First-principles data

HSE06 on r2SCAN geometries run on AlAs (F-43m, cubic), Al vacancy at the Al core of the 30° Shockley partial, Burgers vector 1/6⟨112⟩, line along ⟨110⟩, glide plane (111), core structure: glide set, with its core atoms paired along the line, one defect per 16.1 Å of line (remark: the same calculation in r2SCAN missed its lab check in Si; the core shifts or is rebuilt, so it depends on the defects' spacing; includes the potential of a charged line, which depends on the cell) finished: Eb to the dislocation (Eb > 0 attractive), EF − E_VBM = 0.86 eV = 3.32 eV, Eb to the dislocation (Eb > 0 attractive), EF − E_VBM = 1.83 eV = 1.15 eV
r²SCAN run on InP (F-43m, cubic), Cu on In's site at the P core of the perfect 60° dislocation, Burgers vector 1/2⟨110⟩, line along ⟨110⟩, glide plane (111), core structure: glide set, with a 5/7 ring and a single period, one defect per 16.7 Å of line (remark: this method missed its lab check in Si; the core shifts or is rebuilt, so it depends on the defects' spacing; includes the potential of a charged line, which depends on the cell) finished: defect–dislocation binding energy (>0 attractive), Fermi level 63% up the band gap, core charge +2, bulk charge -2 = 1.13 eV, dislocation binding energy of the defect with charge +1, positive if attractive = 2.10 eV
r2SCAN on PBEsol geometries run on Ir (Fm-3m, cubic), W on Ir's site at the 1/2⟨110⟩ 60° dislocation, slip vector 1/2⟨110⟩ on (111), line sense along ⟨110⟩, one defect per 8.1 Å of dislocation length (remark: this method missed its lab check in other metals) finished: Eb to the dislocation, positive if attractive = 0.46 eV
HSE06 on r2SCAN geometries run on Si (Fd-3m, cubic), S on Si's site at the 90° Shockley partial, Burgers vector 1/6⟨112⟩, line along ⟨110⟩, glide plane (111), core structure: glide set, with the double-period reconstruction, one defect per 15.4 Å of line (remark: the same calculation in r2SCAN missed its lab check) finished: Eb to the dislocation (Eb > 0 attractive), EF − E_VBM = 0.09 eV = 0.44 eV, Eb to the dislocation (Eb > 0 attractive), EF − E_VBM = 0.97 eV = 1.64 eV
r²SCAN run on SiC (P63mc, hexagonal), As on Si's site at the threading edge (a-type) dislocation, 4H stacking, [0001] line with b = 1/3⟨11-20⟩, glide on (1-100), lowest-energy reconstruction found for the core, single defect per 10.1 Å length of dislocation (remark: this method missed its lab check in Si; may not be converged with the cell's size; a better reconstructed core would probably bind less) finished: Eb to the dislocation (Eb > 0 attractive), EF − E_VBM = 0.69 eV = 1.25 eV, Eb to the dislocation (Eb > 0 attractive), EF − E_VBM = 1.38 eV = 2.02 eV
dielectric-dependent r2SCAN hybrid on r2SCAN geometries run on AlSb (F-43m), Zn on Al's site at the Sb core of the 30° Shockley partial, Burgers vector 1/6⟨112⟩, line along ⟨110⟩, glide plane (111), core structure: glide set, with its core atoms paired along the line, one defect per 17.5 Å of line (remark: the same calculation in r2SCAN missed its lab check in Si; includes the potential of a charged line, which depends on the cell) finished: dislocation binding energy of the defect with charge -1, positive if attractive = 0.32 eV
r²SCAN run on GaN (P63mc, hexagonal), interstitial Cu at the perfect basal screw dislocation, Burgers vector 1/3⟨11-20⟩, line along ⟨11-20⟩, core structure: shuffle set, in the middle of a six-membered ring, one defect per 12.7 Å of line (remark: this method missed its lab check in Si; the core shifts or is rebuilt, so it depends on the defects' spacing) finished: dislocation binding energy of the defect with charge +1, positive if attractive = 1.93 eV
dielectric-dependent r2SCAN hybrid on r2SCAN geometries run on GaAs (F-43m), Cd on Ga's site at the Ga core of the 30° Shockley partial, Burgers vector 1/6⟨112⟩, line along ⟨110⟩, glide plane (111), core structure: glide set, with its core atoms paired along the line, one defect per 16.0 Å of line (remark: the same calculation in r2SCAN missed its lab check in Si; includes the potential of a charged line, which depends on the cell) finished: segregation energy from the bulk (charge state -1) to the dislocation core (charge state +1), Fermi level at mid-gap, sign chosen so that positive means attraction = 0.31 eV
dielectric-dependent r2SCAN hybrid on r2SCAN geometries run on Ge (Fd-3m, cubic), N on Ge's site at the Lomer edge dislocation, Burgers vector 1/2⟨110⟩, line along ⟨110⟩, glide plane (001), core structure: 5/7 ring, one defect per 16.1 Å of line (remark: the same calculation in r2SCAN missed its lab check in Si; an electronic state is unsure; the crystal between the cell's cores is strongly sheared) finished: dislocation binding energy of the defect with charge +1, positive if attractive = 2.08 eV
dielectric-dependent r2SCAN hybrid on r2SCAN geometries run on ZnS (F-43m, cubic), Cl on S's site at the perfect screw dislocation, Burgers vector 1/2⟨110⟩, line along ⟨110⟩, core structure: shuffle set, in the middle of a six-membered ring, one defect per 15.2 Å of line (remark: the same calculation in r2SCAN missed its lab check in Si; the core shifts or is rebuilt, so it depends on the defects' spacing) finished: dislocation binding energy of the defect with charge +1, positive if attractive = 0.57 eV
HSE06 on r2SCAN geometries run on AlP (F-43m, cubic), interstitial Zn at the Al core of the 30° Shockley partial, Burgers vector 1/6⟨112⟩, line along ⟨110⟩, glide plane (111), core structure: glide set, with its core atoms paired along the line, one defect per 15.5 Å of line (remark: the same calculation in r2SCAN missed its lab check in Si; includes the potential of a charged line, which depends on the cell) finished: dislocation binding energy of the defect with charge +2, positive if attractive = 1.22 eV
HSE06 on r2SCAN geometries run on AlN (P63mc), Sn on Al's site at the threading screw (c-type) dislocation, Burgers vector [0001], line along [0001], lowest core structure found, one defect per 10.0 Å of line (remark: the same calculation in r2SCAN missed its lab check in Si) finished: Eb to the dislocation (Eb > 0 attractive), EF − E_VBM = 1.8 eV = 1.49 eV, Eb to the dislocation (Eb > 0 attractive), EF − E_VBM = 3.94 eV = 3.52 eV
r2SCAN on PBEsol geometries run on Ta (Im-3m, cubic), Rh on Ta's site at the 1/2⟨111⟩ 71° mixed dislocation, slip vector 1/2⟨111⟩ on (110), line sense along ⟨111⟩, one defect per 8.5 Å of dislocation length (remark: this method missed its lab check) finished: Eb to the dislocation, positive if attractive = 0.43 eV
RPBE on PBEsol geometries run on Zr (P63/mmc), interstitial B at the prismatic ⟨a⟩ edge dislocation, Burgers vector 1/3⟨11-20⟩, line along [0001], glide plane (1-100), one defect per 10.2 Å of line (remark: the same calculation in r2SCAN missed its lab check in other metals) finished: Eb to the dislocation, positive if attractive = 0.21 eV
HSE06 on r2SCAN geometries run on CdTe (F-43m, cubic), N on Te's site at the Te core of the 30° Shockley partial, 1/6⟨112⟩ Burgers vector, ⟨110⟩ line direction, (111) glide plane, lowest-energy core among those tried, defects 18.5 Å apart along the line (remark: the same calculation in r2SCAN missed its lab check in Si; includes the potential of a charged line, which depends on the cell) finished: defect–dislocation binding energy (>0 attractive), Fermi level 57% up the band gap, core charge +1, bulk charge -1 = 0.47 eV, dislocation binding energy of the defect with charge -1, positive if attractive = -0.11 eV
HSE06 on r2SCAN geometries run on C (Fd-3m, cubic), B on C's site at the perfect 60° dislocation, Burgers vector 1/2⟨110⟩, line along ⟨110⟩, glide plane (111), core structure: glide set, with a 5/7 ring and its core atoms paired along the line, one defect per 10.1 Å of line (remark: the same calculation in r2SCAN missed its lab check in Si) finished: dislocation binding energy of the defect with charge -1, positive if attractive = 1.43 eV